gaseous IrH2F2⁺, triplet, rearranged, cation of: difluorodihydridoiridium by ωB97X-D3(BJ) => closest Ir-H distance 1.534 angstrom, closest Ir-F distance 1.805 angstrom